DFT results

Si₀.₅Ge₀.₅(100) whose mixed Si-Ge dimers bear OH on Si and H on Ge, on alternating sides of the row, reaction O-H* + MoO2Cl2 → O-MoO2Cl* + HCl, 1.22 nm² of surface per supercell by r²SCAN+rVV10 (remark: this method missed its lab check on barriers; one random arrangement of the alloy) -> transition-state energy (relative to the separated reactants) -0.25 eV